[HSE06-D3(BJ)//r2SCAN+rVV10] H:Si(111) surface, reaction SiHCl3(g) + H* → SiHCl2* + HCl(g) (exchange with a surface group; the two bonds swap partners) at a surface Si atom, computational cell spanning 1.15 nm^2 (remark: its k-points omit Γ, so the gap may be too wide): calculated gap of the thin slab with its surface states (before the step) = 1.68 eV, highest occupied level of the slab (before the step, relative to vacuum) = -5.24 eV, lowest unoccupied level of the slab (before the step, relative to vacuum) = -3.56 eV, calculated gap of the thin slab with its surface states (at the transition state) = 1.68 eV, calculated gap of the thin slab with its surface states (after the step, with any gaseous product gone) = 1.68 eV, highest occupied level of the slab (after the step, with any gaseous product gone, relative to vacuum) = -5.52 eV
[HSE06-D3(BJ)//r2SCAN+rVV10] amorphous SiO2 functionalized with Si-CH3 at 4.1 groups per nm², etch step (*O)3Si(CH3) + HCl(g) → (*O)3SiCl + CH4(g) (HCl replacing CH3), at the silicon atom originally bound to oxygen at 1.62, 1.64 and 1.67 Å and to carbon at 1.85 Å, with the 1.85 Å bond being cleaved, 1.45 nm² slab model (remark: one patch of a glass that a learned potential made; one site of one small amorphous model): calculated gap of the thin slab with its surface states (before the step) = 6.96 eV, highest occupied level of the slab (before the step, relative to vacuum) = -7.94 eV, lowest unoccupied level of the slab (before the step, relative to vacuum) = -0.98 eV, calculated gap of the thin slab with its surface states (at the transition state) = 6.07 eV